DFT results

SrZn5 [P6/mmm], Ga substituting for Zn (6-fold site), 1 in 30
functional: HSEsol
DOS near EF (about ±0.4 eV): 0.315 states/eV per atom

LaPd₄Ge₂ [P4₂/mnm], Sn_Ge center, sublattice concentration 1/8
functional: r2SCAN+SOC
remark: doubtful: it includes the strain energy of another functional's geometry
ΔE_sub: 0.32 eV

Mg₂LaZn₃ [P6/mmm]
functional: optB88-vdW
DOS near EF (about ±0.4 eV): 0.468 states/eV per atom

LaPt2B2C [I4/mmm], (100) surface, 9.6 Å film
functional: DFT-PBEsol
surface energy σ: 1.94 J/m^2

(100) RbMgBi surface [P4/nmm], d_slab = 4.9 Å
functional: HISS
calculated E_gap: 1.38 eV

(100) TiNbGe surface [P4/nmm], d_slab = 10.8 Å
functional: vdW-DF3-opt2
DOS near EF (about ±0.2 eV): 0.866 states/eV per atom

YNi3Zn2 [Cmmm], Hf substituting for Y, 1 in 6
functional: HSE12s
DOS near EF (about ±0.4 eV): 0.435 states/eV per atom

Ti₆C₃SO [C2]
functional: MACE-MPA-0 (machine-learned potential)
E_f: -1.28 eV per atom

InTe [Fm-3m]
functional: v2-sregTM
DOS near EF (about ±0.4 eV): 0.452 states/eV per atom

(11-20) Hf₄GePN₂ surface [P-6m2], d_slab = 6.6 Å
functional: DFT-r2SCAN
nearest-neighbor distance averaged over all atoms: 2.276 Å
film thickness (nucleus to nucleus): 5.470 Å
shortest interatomic distance d_min: 2.114 Å

Sb₂Se₂Te [R3m], Br_Te center, sublattice concentration 1/7
functional: r2SCAN+D3(BJ)
a-axis lattice constant: 4.147 Å
lattice parameter c: 29.40 Å
average nearest-neighbor distance at the 3-coordinate dopant site: 3.087 Å
lattice volume change on a per-atom basis: 1.112 %

(10-10) W₆Ag surface [R-3], d_slab = 3.4 Å
functional: DFT-PBEsol
DOS near EF (about ±0.2 eV): 1.020 states/eV per atom